| compound | symmetry | case | theory | density of states within about 0.2 eV of the Fermi energy [states/eV per atom] | spin polarization near the Fermi level [%] | highest spin moment of any atom [μB] |
|---|---|---|---|---|---|---|
| tetragonal Fe₂CrCSn | P4/mmm, No. 123 | biaxially strained by +2% in the (001) plane | MGGAC | 0.696 | -40.41 | 2.145 |